Simulation summary

Compound  Space group  System  Functional  Remark  Result
HfO2 (polar orthorhombic, No. 29) doped with La and Ta on 6.25% and 6.25% of the cation sites respectively  -  (001) film at -2% biaxial strain, one quasi-random Hf28La2Ta2O64 cell, lowest unconstrained path found for polarization reversal in 32 formula units  r2SCAN+rVV10  -  transition-state cell volume normalized per cation site 32.95 Å3; computed bandgap energy (at the transition state) 4.1 eV
GaF3(01-12) at its fivefold site  -  reaction Ga* + pyridine(g) → Ga(py)* (py = pyridine) at a top Ga atom (originally bonded to 5 F), 2.01 nm² cell  ωB97M-V//r2SCAN+rVV10  not checked against measurements  ΔE of ligand uptake -2.24 eV
Cu substituting for Al at the Σ5 (210)[001] symmetric tilt grain boundary in CsCl-type NiAl  -  substituting on the most compressed Al site, one solute atom per 0.73 nm²  r2SCAN  not checked against measurements  segregation energy E_seg (zero: solute substituting in bulk NiAl, negative: bound) 0.00 eV
amorphous In-Zn oxide (In:Zn = 1:2)  -  O atom (bonded to 1 In and 3 Zn; 3.04 Å from the defect) at an O vacancy (charge +2; the missing O was bonded to 1 In and 3 Zn; nearest metals Zn at 1.6 Å, Zn at 2.2 Å, Zn at 2.2 Å, In at 3.2 Å and In at 3.3 Å)  r2SCAN  not checked against measurements; a learned potential made the glass; includes a lasting rearrangement of the glass; without the cell's charged background, about 0.2 eV higher per unit of positive charge; with the core hole its sign may differ  initial-state O 1s core-level shift (CLS) from the mean O binding energy in the defect-free film 0.29 eV; initial-state O 1s core-level shift (CLS) from the same atom's binding energy in the pristine structure -0.18 eV
Al4Sb3As  P-43m  interstitial B, an ordered alloy, with the pure elements as reservoirs  rev-vdW-DF2 with HSE06 band edges  a lower state may be missing; not checked against measurements  ΔHf (EF = E_VBM + Eg/2) 3.22 eV; equilibrium charge state for a mid-gap Fermi level 1 e
initially bare Ir(100), after adsorbing 13.6 Cl per nm²  -  1.18 nm² cell  RPBE//r2SCAN+rVV10  a rebuilt layer, which a real surface needn't reach; r2SCAN+rVV10 missed its lab check on level shifts  electronic work function 6.23 eV; change in work function from the unmodified surface 0.83 eV
TiC  Fm-3m  Rh migration by the vacancy mechanism, on C's site, paired with a vacancy of C  PBEsol on r2SCAN geometries  the same calculation in r2SCAN missed its lab check  diffusion activation energy at constant vacancy concentration 2.03 eV
TaN  P-6m2, #187  vacancy-assisted lithium migration, on Ta's site, paired with a vacancy of Ta  PBEsol on r2SCAN geometries  not checked against measurements; a structure wasn't relaxed in its final electronic state  binding energy of the solute–vacancy pair (positive values mean binding) 0.69 eV
h-BN  P63/mmc  vacancy of B, net spin 2 μB at charge -1 and 1 μB at charge -2  DD-r2SCAN  -  generalised configuration coordinate offset ΔQ between the -1 and -2 charge states 5.56 amu^½ Å; max. atomic displacement, -1/-2 1.01 Å
subsurface interstitial N under the Ti(0001) surface  -  1.9 N atoms/nm², most stable site 2.15 to 4.3 Å deep  rev-vdW-DF2  magnetic, but relaxed without spin  height h of N above the top atoms of the bare surface -3.34 Å; d_min(N–Ti) 2.06 Å; q_Bader(N) -1.83 e
H lattice diffusion in face-centred cubic Au  -  -  r2SCAN  this method missed its lab check  relative energy of substitutional H, referenced to the most stable H state there 0.11 eV; interstitial hydrogen energy relative to the most stable hydrogen state there 0.00 eV
Rh in place of one Ir atom 0.8 Å below the Si-terminated IrSi(011) surface  -  axes b < a < c  rev-vdW-DF2  this method missed its lab check on pure metals  formation energy of substitutional Rh on the Ir site (referenced to the elemental solids) -0.38 eV; impurity segregation energy, E(this site) − E(same site type 3.5 Å deep) -0.01 eV